First-principles data

Formula & Symmetry & Method & Remark & Result \\
\hline
CNRuTi3 & Imm2 & r2SCAN+SOC & - & N(E) within ~0.2 eV of EF 0.669 states/eV per atom \\
Ga4SSe2Te & Cm & rVV10 & - & ΔEf -0.5 eV per atom \\
CdSe2Te2Zn3 & P3m1 & M06-SX & - & computed lowest direct bandgap 0.934 eV \\
BSCl & P21/m & vdW-DF3-opt1 & without LO-TO splitting & ω_max(Γ) 911 cm^-1 \\